With DFT-PBEsol, we obtain for SnGe$_3$O$_8$ (Immm, no. 71) (uniaxial strain ε = +0.8% along [010]) a unit-cell edge length a of 5.929 Å, a b-axis length of 6.395 Å, a lattice parameter c of 6.451 Å, a density of 6.308 g/cm³, an average nearest-neighbour interatomic distance of 1.906 Å and a distance from oxygen to the closest atom in its first coordination shell of 1.882 Å.

With DFT-PBEsol, we obtain for ZrSnPt$_2$S$_8$ (C2/m, no. 12) (remark: doubtful: it includes the strain energy of another functional's geometry) a formation energy per atom of -0.69 eV atom⁻¹.

With PBE+D3(BJ), we obtain for Hf$_3$S$_4$Se$_2$ (P-3m1, no. 164) (+1.5% (0001) biaxial strain) a strain along the (0001) plane normal of -0.615 %.

Calculations on Ga$_4$C (R-3m, no. 166) (-1% (0001) biaxial strain) with DFT-PBEsol yield a density of states within about 0.4 eV of the Fermi energy of 0.238 states/eV per atom.

With MACE-MPA-0 (machine-learned potential), we obtain for Cd$_2$SnZnO$_4$ (P4mm, no. 99) (remark: doubtful: it relaxed to a cell whose proportions differ from the given one's by over 8%) a formation energy per atom of -1.10 eV atom⁻¹.

With DFT-r2SCAN, we obtain for TaNb2C3 (P-6m2) (+2.4% biaxial strain in the (0001) plane) a density of states within about 0.4 eV of the Fermi energy of 0.423 states/eV per atom.

With DFT-PBE, we obtain for a 2D sheet of iron selenide (remark: doubtful) a softest optical mode frequency at q = 0 (negative if unstable) of 142.0 cm-1.

Calculations on WReS$_4$ (P-6m2, no. 187) with rev-vdW-DF2 yield a mean atomic volume of 17.8 Å3/atom.